DFT results

| compound | symmetry | system | functional | remark | result |
|---|---|---|---|---|---|
| MnFeGe | Pmmn | - | mBEEF | - | density of states within about 0.2 eV of the Fermi level 0.490 states/eV per atom; spin polarisation near the Fermi level -39.97 %; largest spin moment on one atom 3.386 μB |
| Nb2Co3Sn | P6_3/mmc | (10-10) surface, 8.6 Å film | LDA | - | density of states within about 0.2 eV of the Fermi level 1.308 states/eV per atom |
| Zr4GeC2As | - | (11-20) film, about 8 Å thick, with Ti for the outermost Zr | PBEsol | - | density of states within about 0.2 eV of the Fermi level 0.451 states/eV per atom; spin polarisation near the Fermi level 1.95 %; largest spin moment on one atom 0.191 μB |
| HfZrCSi | P4/mmm | (110) surface, 12.5 Å film | optB86b-vdW | - | density of states within about 0.2 eV of the Fermi level 0.231 states/eV per atom |
| Cr2HfVN4 | R3m | - | HSE06 | - | density of states within about 0.2 eV of the Fermi level 0.086 states/eV per atom; spin polarisation near the Fermi level -70.29 %; largest spin moment on one atom 2.658 μB |
| potassium hexafluoroplatinate(V) (KPtF6) | R-3m | (11-20) surface, 7.6 Å film | HSE06 | doubtful: the cells may be in different spin or electronic states, so their differences needn't come from the stated change | density of states within about 0.2 eV of the Fermi level 0.462 states/eV per atom |
| V4GaGeC2 | P-6m2 | (11-20) surface, 5.9 Å film | r2SCAN+D3(BJ) | - | density of states within about 0.2 eV of the Fermi level 0.724 states/eV per atom |
| AuCu3In | Imma | (001) surface, 6.4 Å film | optPBE-vdW | - | density of states within about 0.2 eV of the Fermi level 0.301 states/eV per atom |
| Sr3Cr2O8 | C2 | (100) surface, 12.9 Å film | HSE06 | doubtful: the run may have ended in a false, metastable or unconverged electronic or spin state | density of states within about 0.2 eV of the Fermi level 0.162 states/eV per atom; spin polarisation near the Fermi level 100 %; largest spin moment on one atom 1.313 μB |
| MgAg2Cu | I4/mmm | (100) surface, 4.0 Å film | PBEsol | doubtful | density of states within about 0.2 eV of the Fermi level 0.479 states/eV per atom |
| La2CoSi | R3m | - | PBEsol | - | density of states within about 0.2 eV of the Fermi level 1.039 states/eV per atom; mean Fermi velocity 2.209 10⁵ m/s; elastic constant C11 44.39 GPa; elastic constant C12 52.32 GPa; elastic constant C13 11.54 GPa; elastic constant C33 40.89 GPa |
| IrIn2 | I4/mcm | (101) surface, 8.5 Å film | PBEsol | - | density of states within about 0.2 eV of the Fermi level 0.616 states/eV per atom |